CuAu₅ (space group P2/m)
functional: EAM (force field)
volume: 16.1 Å³ per atom